First-principles data

Task: estimate the DSH result for a neutral F vacancy (site 2 of 2) in Rb3BiF6 (R3) (30-atom cell) (remark: doubtful).
Answer: computed largest gap near E_F 4.342 eV

Q: What does LDA give for a (1 0 0) slab of K2NaSbO4 (I-4) (6.1 Å thick) (remark: doubtful: it includes the strain energy of another functional's geometry)?
A: The surface energy γ is 0.42 J/m^2.

Task: estimate the MS1 result for a (0 1 0) slab of Mg2Pb2Se3Te (P1) (10.4 Å thick) (remark: doubtful: it includes the strain energy of another functional's geometry).
Answer: surface energy γ 0.39 J/m^2

Q: What does HSE give for LiSbS (P21/m) (remark: doubtful: it includes the strain energy of another functional's geometry)?
A: The formation energy per atom is -0.80 eV per atom.

Task: estimate the MACE-MPA-0+D3(BJ) (machine-learned potential) result for Lu2Ge2O7 (C2/m).
Answer: formation energy per atom -2.88 eV per atom

Q: What does PBEsol+D3(BJ) give for neutral H in an interstitial position (H_i) in CaSb2O4 (C2/m) (28-atom supercell, elemental reference states) (remark: doubtful)?
A: The formation energy is 0.60 eV.

Task: estimate the GGA-PBEsol result for V2In (I4/mmm).
Answer: B_0 147 GPa

Q: What does HSE give for a (1 1 0) slab of intermetallic Ti2MoPd (Fm-3m) (8.8 Å thick)?
A: The density of states N(E) averaged over approximately E_F ± 0.2 eV is 0.539 states/eV per atom.